Task: estimate the r2SCAN+D3(BJ)-ATM result for YZnAsO (11-20) (space group No. 166) (7.8 Å thin film).
Answer: E_surf 1.03 J m⁻²

Q: What does PET-OMAD-S (machine-learned potential) give for the (010) surface of SrPt2As2 (space group P21/c) (8.9 Å film) (remark: doubtful: the cells may differ in a second way, such as a distortion that only some of them made, so their differences needn't come from the stated change)?
A: The E_surf is 0.68 J m⁻².

Q: What does optB88-vdW give for the (110) surface of Sc3RhGa2 (space group P4/mmm) (4.6 Å film) (remark: doubtful: it includes the strain energy of another functional's geometry)?
A: The E_surf is 1.47 J m⁻².

Task: estimate the vdW-DF3-opt2 result for the (001) face of Ba-Cu-Ga compound Ba8CuGa2 (space group No. 12) (15.0 Å thin film) (remark: doubtful: it includes the strain energy of another functional's geometry).
Answer: E_surf 0.53 J m⁻²

Task: estimate the DFT (PBEsol) result for the (100) face of Pt-Pd-Ag compound PtPd6Ag2 (space group No. 12) (16.6 Å thin film).
Answer: E_surf 1.70 J m⁻²

Q: What does DFT (PBEsol) give for the (10-10) face of Sc-Pt-Ga compound Sc3PtGa5 (space group No. 189) (22.9 Å thin film)?
A: The E_surf is 1.63 J m⁻².

Task: estimate the r2SCAN meta-GGA result for the (100) face of iridium silver germanide (IrAgGe2) (space group No. 31) (5.5 Å thin film) (remark: doubtful: it includes the strain energy of another functional's geometry).
Answer: E_surf 0.90 J m⁻²

Q: What does PET-OMat-S (machine-learned potential) give for the (010) surface of MoPd2Ge3 (space group Pmc21) (9.3 Å film)?
A: The E_surf is 1.82 J m⁻².